First-principles data

Task: estimate the DFT-r2SCAN result for RhO₂ (I4₁/amd, #141) (remark: doubtful: it includes the strain energy of another functional's geometry).
Answer: energy relative to the rutile phase 238.7 meV/atom

Task: estimate the HSEsol result for rock-salt CdTe (at the lattice parameters of HgTe).
Answer: calculated E_gap 0.0 eV
As measured, unstrained CdTe (phase not stated) has a band gap of 1.5 eV (bulk crystal).

Q: What does DFT-PBE give for Bi₂Mn₂O₃Se₂ (I4/mmm, #139) (+3% axial strain along [100] at fixed cross-section) (remark: not the ground state)?
A: The avg. NN distance r_NN is 2.339 Å, the shortest Bi–neighbor distance in the first coordination shell is 2.364 Å and the distance from Bi to its farthest first-shell neighbor is 2.396 Å.

Q: What does DFT-PBE give for Mg₂Mn₂B (Cmcm, #63)?
A: The atomic volume is 14 Å3/atom.

Task: estimate the DFT-HSE06 result for Mg2SSe (P3m1).
Answer: calculated direct band gap 3.889 eV

Q: What does DFT-PBEsol give for defect chalcopyrite HgAl₂Te₄ (pressure: 2 GPa)?
A: The CBM effective mass is 0.25 m₀.

Q: What does DFT-PBE give for CoAgCu2 (P4/mmm) (at 7.5 GPa)?
A: The volumetric strain is -4.939 %.

Q: What does DFT (LDA) give for Cu2S (Pn-3m) (-1.5% biaxial strain in the (001) plane)?
A: The calculated direct band gap is 1.161 eV.
Experiment gives Cu2S (γ (chalcocite), P21/c) a smallest direct gap of 1.7 eV (film, 300 K, transmission and reflection).

Q: What does PET-MAD-S 1.6 (machine-learned potential) give for ScTaP2 (P-3m1)?
A: The atomic volume is 18 Å3/atom.

Q: What does DFT-PBE give for Sn5Si9 (R3m) (+1.2% uniaxial strain along [11-20])?
A: The atomic volume is 26 Å3/atom.

Task: estimate the r2SCAN+SOC result for NbPb₂C₂Sn (Imm2, #44) (pressure: 3 GPa).
Answer: calculated E_gap 0.0 eV

Q: What does PW91 give for RuIrGe (P6₃/mmc, #194)?
A: The atomic volume is 15 Å3/atom.